Calculated properties

[r²SCAN+U] NaMg5Ni2O8 (R-3m): incompressibility = 157 GPa
[r²SCAN] antiperovskite Rb3AuO (Pm-3m): incompressibility = 18 GPa
[r²SCAN] CaAlSi4N7 (P63mc): incompressibility = 211 GPa
[r²SCAN+rVV10] Tl2Hg2Cd4Te7 (P42nm): incompressibility = 26 GPa
[GGA-PBEsol] Hf4Pd (I4/mmm): incompressibility = 123 GPa
[r²SCAN] MnAl (P42/mmc): incompressibility = 109 GPa
[r²SCAN] MgMoO4 (P-1): incompressibility = 130 GPa
[r²SCAN] BaBe5P4 (I-4m2): incompressibility = 82 GPa
[r²SCAN] V4O5 (I4/m): incompressibility = 191 GPa
[GGA-PBEsol] MnSi2P4 (Cm): incompressibility = 118 GPa
[r²SCAN+rVV10] Rb3Li3CdCoMnSe6 (C2/m): incompressibility = 28 GPa
[GGA-PBEsol] HfMoFeCo3Al2 (Pmm2): incompressibility = 207 GPa
[r²SCAN+rVV10] K2C2N8·2H2O (P21/c): incompressibility = 29 GPa
[r²SCAN] Na2Zn2O3 (P41212): incompressibility = 75 GPa
[GGA-PBEsol] Na2Cd2OTe2 (I4/mmm): incompressibility = 42 GPa
[r²SCAN+U] trirutile V2WO6: incompressibility = 226 GPa
[r²SCAN] Ta2VNi6Ga3 (I4/mmm): incompressibility = 211 GPa
[r²SCAN+rVV10] KGaSe2 (I-4m2): incompressibility = 39 GPa
[r²SCAN+U] V2Si2O7 (P-1): incompressibility = 175 GPa
[r²SCAN+U] CoF3 (C2/m): incompressibility = 37 GPa
[r²SCAN] Pd15P2 (R-3): incompressibility = 162 GPa
[r²SCAN] Co3Ru4Al (Im-3m): incompressibility = 189 GPa
[r²SCAN] TlAgF4 (P21/c): incompressibility = 61 GPa
[r²SCAN+U] Mg11CoMo12O48 (C2): incompressibility = 22 GPa